| Formula | Theory | Remark | Binding energy of cobalt 2p3/2 core electrons in the bulk interior, relative to the Fermi energy and calibrated to one measured line [eV] |
|---|---|---|---|
| Co(0001), with a full layer of H in fcc hollows | r2SCAN ΔSCF on r2SCAN+rVV10 geometries | its calibration, in a metal, may not carry over | 778.42 |